Simulation summary

At the LDA level, K₂AgIrCl₆ [P-3m1, no. 164] (+0.5% uniaxial deformation along [1-100]) shows a computed band gap of 1.54 eV.